DFT results

formula  case  functional  remark  result
Si3H8(a) + Cl(a) → SiH3SiH2SiH2(a) + HCl(a) on CoSi2(111) (Si-terminated)  -  RPBE//rev-vdW-DF2  not checked against measurements; an adsorbed state has a lower form, perhaps behind a barrier; a pose with a barely broken bond is lower  reaction energy (each species adsorbed separately) -0.03 eV
amorphous Si36F8O68 representing fluorosilicate glass (SiOF) with 7 at.% F  one NH3 molecule, site of lowest insertion energy in one supercell, nearest atom of the unperturbed glass 2.38 Å from its center, tightest contact N–Si 1.99 Å, thermal motion neglected  r²SCAN+rVV10  the glass is a bond-switching model  harmonic wavenumber of the guest with the glass held still (7th highest mode) 810 cm-1; harmonic wavenumber of the guest with the glass held still (8th highest mode) 770 cm-1; harmonic wavenumber of the guest with the glass held still (9th highest mode) 410 cm-1; harmonic wavenumber of the guest with the glass held still (10th highest mode) 260 cm-1; harmonic wavenumber of the guest with the glass held still (11th highest mode) 230 cm-1; harmonic wavenumber of the guest with the glass held still (12th highest mode) 210 cm-1
hydroxylated monoclinic HfO2 (001) facet with 7.6 μ-OH groups per nm²  C atom (in C3H9Si; bonded to 3 H and Si; one of 3 alike) of reacted SiMe3Cl (split into C3H9Si (on O) and Cl (on Hf)), surface coverage 0.95 nm⁻²  r²SCAN+rVV10  other products may be lower  shortest bond length C-H 1.09 Å; longest bond length C-H 1.10 Å; bond length C-Si 1.87 Å; height above the adsorbate-free surface's top heavy atom 1.7 Å
isolated TiO2(110) slab of 5 cation planes built from the α-PbO2-like Pbcn phase  Miller indices referred to a 4.5 × 5.5 × 4.9 Å cell, clean surface  r²SCAN+rVV10  not checked against measurements  mean cation Bader charge in cation layer 1 (counted from the surface, mean of both faces) 2.30 e; mean cation Bader charge in cation layer 2 (counted from the surface, mean of both faces) 2.35 e; mean cation Bader charge in cation layer 3 (counted from the surface, mean of both faces) 2.36 e
CHCHCHC adsorbed on the Al/Ir-terminated IrAl(110) surface  -  rev-vdW-DF2  this method missed its lab check  formation energy (against CH4(g) and H2(g)) 4.80 eV
reaction MoH2Cp2* + O* → MoH2(Cp)* + cyclo[CH(O)CHCHCHCH]* on Mo(321)  -  harmonic transition-state theory on r²SCAN+rVV10//rev-vdW-DF2  the same calculation in rev-vdW-DF2 missed its lab check on barriers; only an estimate, as no saddle converged  log10 of the forward rate constant in s⁻¹ (200 °C, per site at unit coverages) -13.5; log10 of the forward rate constant in s⁻¹ (300 °C, per site at unit coverages) -8.9; log10 of the forward rate constant in s⁻¹ (400 °C, per site at unit coverages) -5.6; log10 of the backward rate constant in s⁻¹ (300 °C, per site at unit coverages) -6.2
amorphous Al2O3 film surface with an areal OH density of 7.2/nm²  reaction GaMe3 → GaMe2* + Me* (GaMe3 = trimethylgallium), 1.11 nm² of surface per supercell  rev-vdW-DF2//r²SCAN+rVV10  r2SCAN+rVV10 missed its lab check on barriers; includes a surface proton's move; one patch of a glass that a learned potential made; other bonds change too; the slab has a lower form  activation barrier (from the adsorbed state) 1.58 eV
non-crystalline Si3N4 with 4.3 surface NH2 and 4.3 surface NH per square nanometer  Mo(CO)6 adsorbed on a full inhibitor layer of acetylacetone (enol) (bound by Hacac + NH2* → C5H7O2* + NH3; 3.4 per nm²), less one molecule per cell,, lateral cell area 1.16 nm², under 10 Pa of gas  transition-state theory on rev-vdW-DF2//r²SCAN+rVV10  not checked against measurements; one patch of a glass that a learned potential made; the slab has a lower form; with estimated vibrations  log10 of the equilibrium fractional coverage by the intact molecule, ignoring reactions (250 °C) -8.1